crystal & symmetry & case & theory & remark & surface energy [J/m²] \\
\hline
Fe$_3$Si(0001) slab & P6$_3$/mmc & 8.1 Å thick film & rVV10 & - & 2.06 \\
Sc3Te4 & C2/m & (110) surface, 3.9 Å film & SOGGA & doubtful: it includes the strain energy of another functional's geometry & 0.60 \\
Ti$_2$NbPd(1 1 0) slab & P4/mmm & 9.0 Å thick film & HSE06 & doubtful: it includes the strain energy of another functional's geometry & 2.14 \\
BaZn$_2$Sb$_2$(1 0 0) slab & P4/nmm & 5.0 Å thick film & BEEF-vdW & doubtful: it includes the strain energy of another functional's geometry & 0.40 \\